DFT results

crystal	space group	system	theory	remark	result	lab value
Cu3Au-type PtNi3	-	(110) in-plane biaxial strain of -2%	HSE06 hybrid DFT	doubtful: the cells may be in different spin or electronic states, so their differences needn't come from the stated change	net spin moment 0.82 μ_B/atom	unstrained PtNi3 (Cu3Au type (L1_2), ordered, Pm-3m): saturation moment per atom 0.38 μB (annealed, ordered; extrapolated to 0 K)
Sr3W2O9	#166	-	SOGGA	-	electron effective mass 0.71 mₑ	-
RuRh2Pt	#123	-	r2SCAN meta-GGA	-	lattice constant a 2.695 Å; lattice constant c 7.732 Å; theoretical density 14.84 g/cm3; average nearest-neighbor distance 2.661 Å	-
Be3ZnSeTe3	Pm	+2% biaxial strain in the (100) plane, other dimensions held	HSE06 hybrid DFT	-	theoretical minimum direct band gap 2.363 eV; E_strained − E_unstrained 8.172 meV/atom; average in-plane stress (tensile positive) 2.773 GPa	-
Ga2NAs	#160	under 3 GPa pressure	HISS	-	theoretical Eg 0.00 eV	-
Be4Se3S	Amm2	-	r²SCAN+D3(BJ)	-	V/N 17.0 A^3/atom	-
La4N2S3	#15	uniaxially strained by -3% along [010]	r²SCAN+D3(BJ)-ATM	-	mean electronic dielectric constant ε∞ 6.307; long-wavelength index of refraction (isotropic average) 2.511	-
In5P2AsSb2	#119	-	r2SCAN meta-GGA	-	V/N 29.9 A^3/atom	-
EuAg2GaGe	#107	-	GGA-PBEsol	-	V/N 20.0 A^3/atom	-
MoMn2Al	Fm-3m	-4.5% biaxial strain in the (001) plane	vdW-DF2	-	net spin moment 0.24 μ_B/atom	-
HgCd2Se3	#9	-	GGA-PBEsol	-	theoretical Eg 0.00 eV	-
CsLiCdO2	#12	-	MACE-MPA-0 (machine-learned potential)	-	enthalpy of formation -1.40 eV per atom	-
V6WGe	#200	-	GGA-PBEsol	-	DOS within ~0.2 eV of EF 0.832 states/eV per atom; G_VRH 83.33 GPa; E_VRH 220.5 GPa; elastic stiffness coefficient c11 318.1 GPa; elastic stiffness coefficient c12 152.2 GPa; elastic stiffness coefficient c44 83.57 GPa	-
Ni5Pb	#65	lattice parameters set to Ni5Ge values	SevenNet-l3i5 (machine-learned potential)	without LO-TO splitting	maximum zone-center phonon frequency (no LO-TO splitting) 318 1/cm	-
Y3Lu3Al2O2	#69	-	GGA-PBEsol	-	aggregate shear-wave velocity VS 2.766 km/s; ΘD (elastic) 338.7 K	-
Ag4SnBi	#216	-	WC	-	DOS within ~0.2 eV of EF 0.378 states/eV per atom	-